Compound  Symmetry  System  Theory  Remark  Result
(111) face of bare rhodium  -  ordered monolayer of the alkyne C14H26 (R-C≡CH → RCC* + ½ H2, R = dodecyl), grafting density 4.02 molecules/nm², 1 per simulation cell  rev-vdW-DF2  -  number of gauche defects in the tails 0 per cell; average number of bonds to the surface 5 per molecule; average length of the bonds between the molecule's carbon and surface rhodium 2.10 angstrom
cluster of 4 tin atoms on an octahedrally coordinated (1T) SnS2 monolayer  -  unreacted with the surface  HSE06+D3(BJ)//r²SCAN+rVV10  the same calculation in r2SCAN+rVV10 missed its lab check; the program warned about an electronic state  ΔE(upright or heaped − flat-lying) 0.59 eV
a Ge dangling bond (backed by three Ge) near the interface of Al2O3 on Ge(001)  -  0.7 Å into the Ge from interface 1, the upper (001) face of Ge against Al2O3, total charge 0, reaction: Ge-H + H′2 → Ge-H′ + HH′  r²SCAN+rVV10  one path at one site in one model; an end point may not be fully relaxed; more than one step, with one saddle converged; the path dips below its start; HSE06 and r2SCAN have different tops; not checked against measurements  Ea (forward) 0.87 eV
TiN  Fm-3m  free-standing 1.6 nm diameter [100] nanowire, 90 atoms per repeat, as Ti45N45, 300 K, current along the wire  DFT-r2SCAN  not checked against measurements  conductance in the ballistic limit 26.8 G₀; ballistic electrical conductance divided by cross-section area 1.03 ×10¹⁵ S/m²; bulk-normalized ballistic conductance per area 0.915; σ/σ_bulk in the constant relaxation time approximation with τ = τ_bulk 0.656
zinc-blende ZnS  F-43m  interstitial W, with the pure elements as reservoirs  DFT-HSE06  a lower state may be missing; a hybrid suits this metal reservoir poorly; not checked against measurements  energy of formation for net charge -1 with the electron chemical potential at the VBM 10.22 eV
initially bare α-Al2O3(1-102), after replacing 4.1 O per nm² by S  -  reaction O(surface) + 1/2 S2(g) → S(surface) + 1/2 O2(g), periodic surface cell, 1.22 nm² in area  rev-vdW-DF2//r²SCAN+rVV10  not checked against measurements  average reaction energy from zero to this coverage 2.32 eV
Nb-site Sn in amorphous Ni60Nb40  -  averaged over sites  DFT-r2SCAN  not checked against measurements; a learned potential made the glass; only 2 sites gave a value  ΔE_sub, reference: bulk Sn, bulk Nb -0.14 eV
InGaZnO4 (amorphous, low density, 5.53 g/cm³)  -  O atom (neighbours Ga at 1.85 Å (which has 4 O), Zn at 2.06 Å (5 O), In at 2.18 Å (5 O); 1.74 Å from the defect) at an O vacancy (charge +2; the missing O was bonded to 2 In and 2 Zn; nearest metals In at 2.0 Å, Zn at 2.5 Å, In at 2.6 Å, Zn at 3.1 Å and Zn at 3.3 Å), broadening = 1 eV, energy calibrated to expt. ZnO peak  r²SCAN with half a core hole  not checked against measurements; a learned potential made the glass; includes a lasting rearrangement of the glass  O K-edge XAS peak cross-section (1st of 3 peaks) 1.35 Mb; O K-edge XANES peak height (absolute cross section, 2nd of 3 peaks) 0.60 Mb; O K-edge XANES intensity at the top of peak 3 of 3 (as a cross section) 0.54 Mb
reactant complex of the gas-phase abstraction W((CH3)3CN)2(N(CH3)2)2 + CH3 → W((CH3)3CN)2(CH3NCH2)(N(CH3)2) + CH4  -  S = 1/2  ωB97X-D3(BJ)  -  entropy change from the isolated reactants at 298 K and 1 bar -108.6 J/(mol K); Σq_Hirshfeld (atoms of reactant 1) 0.00 e; α minus β electron population on the first reactant's atoms 0.04
EtSH adsorbed on fluorinated bixbyite In2O3(111), with 10.1 F per nm²  -  coverage 0.56 per nm², intact  RPBE-D3//r²SCAN+rVV10  not checked against measurements; one of several forms of this termination  E_slab+ads − E_slab − E_ads,free -1.09 eV
single P atom adsorbed on Mo(211)  -  -  transition-state theory on r²SCAN+rVV10  this method missed its lab check on barriers; the slab's magnetism may be an artefact  hopping rate per path in the second easiest direction at 25 °C 6.2e-11 s⁻¹; hopping rate per path in the second easiest direction at 100 °C 2.3e-06 s⁻¹; hopping rate per path in the second easiest direction at 250 °C 0.38 s⁻¹; hopping rate per path in the second easiest direction at 400 °C 290 s⁻¹
a-In–Ga–Zn–O with cation ratio In:Ga:Zn = 2:3:1  -  Ga atom (bonded to 5 O at 1.84 to 2.31 Å), defect-free quenched configuration #8  LAK on r²SCAN geometries  such values missed their lab check; a learned potential made the glass  nuclear quadrupole coupling constant C_Q of ⁷¹Ga -11.9 MHz